First-principles data

Calculations on Ba2Ca2OP2 in I4/mmm, tetragonal with HSE06 yield a K0 of 54 GPa.
With GFN1-xTB (tight binding), we obtain for AlAs4Ga7P4 in P3m1, trigonal a K0 of 64 GPa.
Calculations on TaIr2RuSi2 in I4mm with HSE06 yield a K0 of 299 GPa.
With PBEsol, we obtain for CsNa2Bi intermetallic in Pmmn, orthorhombic a K0 of 11 GPa.
Calculations on zirconium disilicide (ZrSi2) in P2_1/m, monoclinic with PET-OMAD-S (machine-learned potential) yield a K0 of 126 GPa.
Calculations on SrRh2Ga2 intermetallic in I4/mmm, tetragonal with PBEsol yield a K0 of 87 GPa.
With MACE-MPA-0 (machine-learned potential), we obtain for Fe3Hf2V3W2Zr2 in R3m, rhombohedral a K0 of 159 GPa.
Calculations on SSbSeSnY4 in P2/m, monoclinic with PBEsol yield a K0 of 72 GPa.
With MACE-MPA-0 (machine-learned potential), we obtain for AsBiRb6 in P-6m2, hexagonal a K0 of 10 GPa.
With PET-OMat-S (machine-learned potential), we obtain for L12 Fe3Ga in Pm-3m a K0 of 127 GPa.
With PET-MAD-S 1.6 (machine-learned potential), we obtain for the francium potassium niobium oxide FrK2NbO4 in I-42m, tetragonal a K0 of 35 GPa.
Calculations on Cd5SeTe4 in Imm2, orthorhombic with PET-OMat-S (machine-learned potential) yield a K0 of 36 GPa.
Calculations on Ga2Si2O7 in C2/m with PBEsol yield a K0 of 184 GPa.
Calculations on Ta8VMo3 in I4mm with r2SCAN yield a K0 of 217 GPa.
Calculations on Hf6FeNi in I4/mmm with PET-OMat-S (machine-learned potential) yield a K0 of 117 GPa.
Calculations on AsAt3P2Sr6 in C2/m, monoclinic with r2SCAN yield a K0 of 30 GPa.